Calculated properties

Sb₃AsSe₃ (R3m, #160), +1.2% uniaxial strain along [1-100] by PBE+D3 (remark: doubtful) -> electron effective mass m* 0.89 m₀